Crystal; Symmetry; Theory; Remark; Formation energy per atom [eV per atom]
InFeIr2O7; Imma; r²SCAN; "not the ground state; doubtful"; -1.19
Au4Bi4O4Se3S; Imm2; SevenNet-l3i5 (machine-learned potential); -; -0.62
Sr2ZnGeN; P2_1/m; WC; doubtful: it includes the strain energy of another functional's geometry; -0.59
Ag8Al; I4/mmm; HSE; doubtful: it includes the strain energy of another functional's geometry; -0.02
Pt2Cu; Cmcm; LDA; doubtful: it includes the strain energy of another functional's geometry; -0.08
Ga2AlN2As; P3m1; GGA-PBEsol; -; -0.42
Sc2CuNi5Ge; Cm; r²SCAN; -; -0.41
RbCdBiCl6; P312; LDA; -; -1.42
Zr3Ti3FeSe2; P31m; AM05; doubtful: it includes the strain energy of another functional's geometry; -0.70
Ca2Pd2TeSeO12; C2; optB86b-vdW; doubtful: it includes the strain energy of another functional's geometry; -1.45
MgAg2TiS4; I-4; PET-OMAD-S (machine-learned potential); -; -0.84
SbAsSSe2; Cm; r²SCAN+D4; -; -0.21
Sr3Mg2As4; C2/m; vdW-DF3-opt2; doubtful: it includes the strain energy of another functional's geometry; -1.03
ordered IrSbSe0.75S0.25; R3; revTPSS; doubtful: it includes the strain energy of another functional's geometry; -0.44
Co2Ru4Ge2Si; Amm2; r²SCAN+rVV10; -; -0.13
ZrAgAl; P-62m; r²SCAN+SOC; doubtful: it includes the strain energy of another functional's geometry; -0.27
VRh4Pt4; I4/mmm; GGA-PBEsol; -; -0.29
LaInZnTe3; P2_1/m; HSE; -; -0.98
ScZr2Rh4Zn; R-3m; HSE; doubtful: it includes the strain energy of another functional's geometry; -1.05
BaMg2PtAu; I4mm; PET-MAD-S 1.6 (machine-learned potential); -; -0.77
PdAg5Sn2; P3m1; HSE; doubtful: it includes the strain energy of another functional's geometry; 0.00
Zr4SnC2Sb; P-6m2; r²SCAN; -; -0.92
La3AuGa2; P4/mmm; r²SCAN-L; doubtful: it includes the strain energy of another functional's geometry; -0.66
Na4Ag2SbBi; Amm2; LDA; -; -0.30
PtAg2; P2/m; BEEF-vdW; doubtful: it includes the strain energy of another functional's geometry; 0.01
ordered Ta0.6Nb0.4N; P-6m2; OFR2; doubtful: it includes the strain energy of another functional's geometry; -1.40
CaNiAsN; P4/nmm; BEEF-vdW; doubtful: it includes the strain energy of another functional's geometry; -0.61
NiRhAgCu3; I4/mmm; SevenNet-0 (machine-learned potential); -; 0.07
Nb2Co2GaSb; I-42d; GGA-PBEsol; -; -0.42
CuNiCo6Al4; I4/mmm; optB86b-vdW; doubtful: it includes the strain energy of another functional's geometry; -0.31
Y2ScAg3S6; P31m; WC; doubtful: it includes the strain energy of another functional's geometry; -1.32
AuInSb; F-43m; HSE; doubtful: it includes the strain energy of another functional's geometry; -0.07